1. zinc-blende gallium phosphide, P self-interstitial, total magnetic moment 0 μB for q = +1 and 1 μB for q = 0, metastable configuration at q = 0: HISS (remark: the carrier changes its orbital on the way; such barriers missed their lab check, and real ones can be far lower) Marcus-theory energy barrier to hole capture, initial charge 0 1.14 eV
2. exchange reaction HfHI3(g) + BH3(g) → HfH2I2(g) + BH2I(g): PBE0-D3(BJ)//ωB97X-D3(BJ) (remark: not checked against measurements) Δ_rH(298 K) 122.4 kJ/mol
3. 2H-aluminum nitride, Sc atom occupying an Al lattice site next to a Zr atom occupying an Al lattice site, charge state -1, S = 1, approximately Cs symmetry: r2SCAN on HSE06 geometries N↑ − N↓ summed over all Al atoms 0.28 electrons, N↑ − N↓ summed over all N atoms 0.44 electrons, N↑ − N↓ summed over all Sc atoms 0.46 electrons, N↑ − N↓ summed over all Zr atoms 0.83 electrons
4. a-In-Ga-O (cation ratio In:Ga = 2:1), O atom (neighbours Ga at 1.98 Å (which has 5 O), In at 2.14 Å (5 O), In at 2.18 Å (6 O), In at 2.27 Å (6 O)), pristine, quenched model 8: HSE06 ΔSCF on r2SCAN geometries (remark: not checked against measurements; a learned potential made the glass) O 1s XPS binding energy shift vs. the mean over O atoms in the defect-free film -0.17 eV
5. clean MgO(100) surface, ordered monolayer of the thiol C4H10S (R-SH → RS* + H*, R = butyl, H* on a surface anion), molecular coverage 4.55 nm⁻², 2 per periodic cell: rev-vdW-DF2 (remark: this kind of calculation missed its lab check; such tilts were far too large; protons moved, so the layer isn't quite the equation's product) mean polar angle of the tail axes w.r.t. the surface normal 29.5 degrees
6. clean rutile TiO2(110), ordered monolayer of the alcohol C10H5F17O (R-OH → RO* + H*, R = 1H,1H,2H,2H-perfluorodecyl, H* on a surface anion), molecular coverage 2.61 nm⁻², 1 per periodic cell: optB88-vdW on rev-vdW-DF2 geometries (remark: not checked against measurements; sensitive to the slab's thickness) average reaction energy per adsorbate (uncoated surface and gas as reference, negative = favourable) -2.33 eV
7. theta-aluminum oxide, Si atom occupying an Al lattice site next to H at an interstitial site, charge +1, spin 1/2, on the Al site with 4 O at a mean 1.77 Å, about C1 symmetry, nucleus: O with 1 H at 1.41 Å and 3 Al at 1.80 to 1.94 Å, 1.41 Å from the atom with the most spin: DD-PBE0 on HSE06 geometries (remark: this charge is never the stable one; the sign means little, as η is near 1) oxygen-17 quadrupole coupling constant (QCC) 0.95 MHz
8. cadmium telluride [F-43m, #216], compressed along the [100] axis, cell otherwise free to relax: r2SCAN (remark: past the first instability in r2SCAN) transverse strain ε_⊥ orthogonal to [010] and the load under an applied compressive strain of 30% 12.8 %